Computed values

NaBiZr2O6 in R3, (10-10) biaxial strain, ε = +1% by PBEsol => calculated band gap 3.3 eV
ordered Ta0.25Nb0.75As0.5Sb0.5 in Pmm2 by HSEsol => calculated band gap 0.0 eV